Calculated properties

compound; symmetry; case; method; remark; result
CaIn2SnBi2; Pmc21; -; DFT-LDA; doubtful: it includes the strain energy of another functional's geometry; formation energy -0.24 eV/atom
In6NPAs4; C2; neutral vacancy on the arsenic sublattice (site 2 of 4), pure-element reservoirs, 36-atom supercell; DFT (PBEsol); -; formation energy 2.16 eV
Pb3S2I2; -; (110) film, around 12 Å in thickness, indices relative to the ordered structure's axes; SCAN+rVV10; -; ionization potential 5.56 eV
NaRhSe2; R-3m; cobalt substituting for rhodium, site fraction 1/7; PBEsol+DMFT; -; "largest lasting moment of a d shell in the paramagnet 0.032 μB; largest instantaneous moment of a d shell 1.279 μB"
Rb2AlInBi2H2; Pm; -; MACE-MPA-0 (machine-learned potential); -; volume 30.5 Å³/atom
SrRuTeO6; P312; -; HISS; -; largest spin moment on one atom 1.393 μB
InGa5As3Sb3; P1; mercury substituting for gallium (site 4 of 5), site fraction 1/20; DFT (PBEsol); -; calculated gap between filled and empty levels 0.000 eV
AlP3; -; (10-11) film, about 10 Å thick; HISS; -; calculated smallest direct gap 1.659 eV
MgLa7; Fm-3m; -; r2SCAN meta-GGA; -; lattice constant a 10.38 Å
NbV3O10; P1; -; r2SCAN meta-GGA; -; "hole mass (harmonic mean over directions) 2.910 m_e; energy of mixing from Nb2O5 and V2O5 in the C2/c structure 4.636 meV/atom"
Y2InN; Cmcm; (001)-oriented surface, d_slab = 7.2 Å; HSEsol; -; density of states within about 0.2 eV of the Fermi level 0.541 states/eV per atom
Pd2Au3In3; P31m; neutral antisite gold on the palladium sublattice, pure-element reservoirs, 24-atom supercell; mBEEF; doubtful: it includes the strain energy of another functional's geometry; formation energy 0.86 eV
Ta2WMo6; -; (100) film, thickness t ≈ 12 Å (ordered-cell indices), Co substitution at the outermost Mo sites; HISS+SOC; -; work function 4.55 eV
Pd2P; Fm-3m; copper substituting for palladium, site fraction 1/16; r2SCAN meta-GGA; -; density of states within about 0.4 eV of the Fermi level 0.594 states/eV per atom
Cs2IrCl4Br2; I4/mmm; (100)-oriented surface, d_slab = 3.7 Å; N12; doubtful: it includes the strain energy of another functional's geometry; surface energy 0.07 J/m2
La3CoAl3Sn2; P-62m; (10-10)-oriented surface, d_slab = 19.2 Å; HSE06 hybrid DFT; -; calculated band gap 0.00 eV
LaPdCuSn2; P21/m; (010)-oriented surface, d_slab = 8.9 Å; HSE06 hybrid DFT; doubtful: it includes the strain energy of another functional's geometry; surface energy 1.07 J/m2
CdSbO2Cl; P21/m; -; r2SCAN+rVV10; -; volume 17.8 Å³/atom
VMnCoSi; F-43m; niobium substituting for vanadium, site fraction 1/8; r2SCAN meta-GGA; doubtful; "lattice constant a 5.652 Å; mean distance from the doped site to its 8 nearest neighbours 2.494 Å; change in volume per atom 1.535 %"
Ti13Ni2; P-1; -; HISS; -; density of states within about 0.4 eV of the Fermi level 0.643 states/eV per atom
Pb6S2SeTe3; C2/m; (010)-oriented surface, d_slab = 6.6 Å; HSE06 hybrid DFT; -; ionization potential 4.50 eV
In3Ga5N8; Cm; germanium substituting for indium (site 2 of 3), site fraction 1/6; HSE06 hybrid DFT; -; "calculated widest gap near the Fermi level 1.842 eV; calculated gap between filled and empty levels 0.000 eV"
Mn4RuCo3; Pmmm; Zn substituting for Co (site 1 of 2), 1 in 12; optPBE-vdW; doubtful: it includes the strain energy of another functional's geometry; substitution energy 0.46 eV
Mg2Ga; R32; neutral vacancy on the magnesium sublattice (next to 4 Ga and 8 Mg), 24-site supercell; r2SCAN meta-GGA; -; "mean outward shift of the defect site's first shell of neighbours -0.049 Å; largest shift of a host atom 0.205 Å"
AgZn4; I4/mmm; -; AM05; doubtful; density of states within about 0.4 eV of the Fermi level 0.254 states/eV per atom
LaGa6; P4/nbm; germanium substituting for gallium (5-fold site), site fraction 1/24; HSE06 hybrid DFT; -; density of states within about 0.4 eV of the Fermi level 0.184 states/eV per atom
Y4SiAs2Se; I-4m2; -; r2SCAN+SOC; -; density of states within about 0.4 eV of the Fermi level 0.162 states/eV per atom
TaRu3Al2; P4/mmm; -; HSE06 hybrid DFT; doubtful: it includes the strain energy of another functional's geometry; formation energy -0.90 eV/atom
MgCd3HgO5; Cm; -; vdW-DF-C09; doubtful: it includes the strain energy of another functional's geometry; energy of mixing from MgCd4O5 and MgHg4O5 in the I4/m structure -2.758 meV/atom
NiCu4; I4/mmm; (101)-oriented surface, d_slab = 5.0 Å; r2SCAN meta-GGA; -; surface energy 2.03 J/m2
Rb2AgCoCl6; P-3m1; (10-10) surface, 17.8 Å film; WC; -; surface energy 0.15 J/m2
GaB4As3PSb; P1; -; r2SCAN meta-GGA; -; "hole mass (harmonic mean over directions) 0.219 m_e; energy of mixing from GaB4P4Sb and GaB4As4Sb in the I-4 structure 1.791 meV/atom"